| compound | symmetry | case | theory | lowest optical phonon at the zone centre (negative if imaginary) [cm⁻¹] |
|---|---|---|---|---|
| hexagonal La2O3 | P-3m1 | +4.5% shear strain between [1-100] and [11-20] | PET-OMAD-S (machine-learned potential) | 99.16 |
| NaHS | P21/m | +1.8% shear strain between [001] and [010] | PET-MAD-S 1.6+D3(BJ) (machine-learned potential) | 79.95 |